We ran r²SCAN+rVV10 and r²SCAN on triclinic ZnIn2Te2S2 (No. 1) (remark: signs depend on the cell's orientation) and found that its piezoelectric constant e31 is -0.03 C/m², its piezoelectric constant e32 is 0.02 C/m², its piezoelectric constant e33 is 0.00 C/m², its piezoelectric constant e34 is -0.01 C/m², its piezoelectric constant e35 is 0.07 C/m² and its piezoelectric constant e36 is 0.22 C/m².
When monoclinic BaGa4Se7 (No. 7) is calculated with r²SCAN+rVV10 and r²SCAN (remark: signs depend on the cell's orientation), the piezoelectric constant e31 is 0.03 C/m², the piezoelectric constant e32 is -0.14 C/m², the piezoelectric constant e33 is 0.19 C/m² and the piezoelectric constant e35 is 0.30 C/m².
We ran r²SCAN on CaPdSeO6 (P312) (remark: signs depend on the cell's orientation) and found that its piezoelectric constant e14 is 0.07 C/m² and its piezoelectric constant e22 is -0.27 C/m².
We ran r²SCAN+rVV10 and HSE06 on tetragonal AgMn2InSe4 (No. 121) (remark: signs depend on the cell's orientation) and found that its piezoelectric constant e14 is -0.18 C/m² and its piezoelectric constant e36 is -0.15 C/m².
We ran r²SCAN+U and HSE06 on triclinic La3Mo2O10 (No. 1) (remark: signs depend on the cell's orientation) and found that its piezoelectric constant e21 is 0.28 C/m², its piezoelectric constant e22 is 0.76 C/m², its piezoelectric constant e23 is 0.20 C/m², its piezoelectric constant e24 is -0.02 C/m², its piezoelectric constant e25 is 0.01 C/m² and its piezoelectric constant e26 is 0.46 C/m².
When monoclinic AgMg2InS4 (No. 8) is calculated with r²SCAN (remark: signs depend on the cell's orientation), the piezoelectric constant e11 is 0.37 C/m², the piezoelectric constant e12 is -0.11 C/m², the piezoelectric constant e13 is 0.09 C/m², the piezoelectric constant e15 is 0.38 C/m², the piezoelectric constant e24 is -0.11 C/m² and the piezoelectric constant e26 is -0.11 C/m².
We ran r²SCAN on monoclinic Ba3SrMg2Si4O14 (No. 8) (remark: signs depend on the cell's orientation) and found that its piezoelectric constant e11 is 0.06 C/m², its piezoelectric constant e12 is 0.04 C/m², its piezoelectric constant e13 is 0.10 C/m², its piezoelectric constant e15 is -0.04 C/m², its piezoelectric constant e24 is 0.10 C/m² and its piezoelectric constant e26 is 0.05 C/m².
When tetragonal SrLaFeO4 (No. 107) is calculated with r²SCAN+U and HSE06 (remark: signs depend on the cell's orientation), the piezoelectric constant e15 is 0.61 C/m², the piezoelectric constant e31 is 0.66 C/m² and the piezoelectric constant e33 is -1.46 C/m².
We ran r²SCAN+rVV10 and r²SCAN on hexagonal WMoSe3S (No. 187) (remark: signs depend on the cell's orientation) and found that its piezoelectric constant e22 is 0.09 C/m².
We ran r²SCAN and HSE06 on Sr3O2(PO4) (Cmc21) (remark: signs depend on the cell's orientation) and found that its piezoelectric constant e15 is 0.09 C/m², its piezoelectric constant e24 is -0.22 C/m², its piezoelectric constant e31 is -0.22 C/m², its piezoelectric constant e32 is -0.43 C/m² and its piezoelectric constant e33 is -0.51 C/m².
When tetragonal Cu2MnSiS4 (No. 121) is calculated with r²SCAN and PBEsol+U (remark: signs depend on the cell's orientation), the piezoelectric constant e14 is -0.13 C/m² and the piezoelectric constant e36 is -0.22 C/m².
When rhombohedral CsZn2(BO3)Cl2 (No. 155) is calculated with r²SCAN (remark: signs depend on the cell's orientation), the piezoelectric constant e11 is 0.12 C/m² and the piezoelectric constant e14 is -0.01 C/m².
We ran r²SCAN and HSE06 on tetragonal ScTaNbO6 (No. 102) (remark: signs depend on the cell's orientation) and found that its piezoelectric constant e15 is 0.27 C/m², its piezoelectric constant e31 is -0.30 C/m² and its piezoelectric constant e33 is -0.06 C/m².
When monoclinic In4P6N12S (No. 8) is calculated with r²SCAN (remark: signs depend on the cell's orientation), the piezoelectric constant e31 is -0.27 C/m², the piezoelectric constant e32 is -0.48 C/m², the piezoelectric constant e33 is -0.06 C/m² and the piezoelectric constant e35 is 0.39 C/m².
We ran r²SCAN+rVV10 and r²SCAN on Ba5P2OS (Cmc21) (remark: signs depend on the cell's orientation) and found that its piezoelectric constant e15 is 0.17 C/m², its piezoelectric constant e24 is 0.25 C/m², its piezoelectric constant e31 is -0.78 C/m², its piezoelectric constant e32 is 0.83 C/m² and its piezoelectric constant e33 is -0.66 C/m².
We ran r²SCAN+rVV10 and r²SCAN on hexagonal Ba4OI6 (No. 186) (remark: signs depend on the cell's orientation) and found that its piezoelectric constant e15 is -0.02 C/m², its piezoelectric constant e31 is 0.05 C/m² and its piezoelectric constant e33 is -0.16 C/m².
When cubic Mg3ZnTe4 (No. 215) is calculated with r²SCAN+rVV10 and r²SCAN (remark: signs depend on the cell's orientation), the piezoelectric constant e14 is 0.10 C/m².
When rhombohedral MgIn2SnO6 (No. 146) is calculated with r²SCAN (remark: signs depend on the cell's orientation), the piezoelectric constant e11 is -0.08 C/m², the piezoelectric constant e14 is 0.11 C/m², the piezoelectric constant e15 is -0.05 C/m², the piezoelectric constant e22 is 0.07 C/m², the piezoelectric constant e31 is -0.30 C/m² and the piezoelectric constant e33 is -0.86 C/m².
When tetragonal Na5Ho4Si4O16F (No. 82) is calculated with r²SCAN (remark: signs depend on the cell's orientation), the piezoelectric constant e14 is -0.07 C/m², the piezoelectric constant e15 is -0.01 C/m², the piezoelectric constant e31 is -0.31 C/m² and the piezoelectric constant e36 is -0.11 C/m².
When Ca4MgNi3Si8O24 (C2) is calculated with r²SCAN+U and HSE06 (remark: signs depend on the cell's orientation), the piezoelectric constant e34 is 0.02 C/m² and the piezoelectric constant e36 is 0.00 C/m².
When hexagonal La3MgAlS7 (No. 173) is calculated with r²SCAN (remark: signs depend on the cell's orientation), the piezoelectric constant e14 is -0.03 C/m², the piezoelectric constant e15 is 0.09 C/m², the piezoelectric constant e31 is 0.08 C/m² and the piezoelectric constant e33 is -1.70 C/m².
When monoclinic MnScF7 (No. 4) is calculated with r²SCAN+U and HSE06 (remark: signs depend on the cell's orientation), the piezoelectric constant e14 is -0.01 C/m², the piezoelectric constant e16 is 0.13 C/m², the piezoelectric constant e21 is -0.02 C/m², the piezoelectric constant e22 is -0.01 C/m², the piezoelectric constant e23 is -0.07 C/m² and the piezoelectric constant e25 is 0.01 C/m².
We ran r²SCAN on YSiBO5 (P31) (remark: signs depend on the cell's orientation) and found that its piezoelectric constant e11 is 0.28 C/m², its piezoelectric constant e14 is 0.03 C/m², its piezoelectric constant e15 is 0.03 C/m², its piezoelectric constant e22 is -0.06 C/m², its piezoelectric constant e31 is -0.37 C/m² and its piezoelectric constant e33 is 0.08 C/m².
We ran r²SCAN+U and HSE06 on V4O7F5 (P1) (remark: signs depend on the cell's orientation) and found that its piezoelectric constant e21 is -1.11 C/m², its piezoelectric constant e22 is 0.48 C/m², its piezoelectric constant e23 is 0.46 C/m², its piezoelectric constant e24 is -1.34 C/m², its piezoelectric constant e25 is 0.79 C/m² and its piezoelectric constant e26 is 0.48 C/m².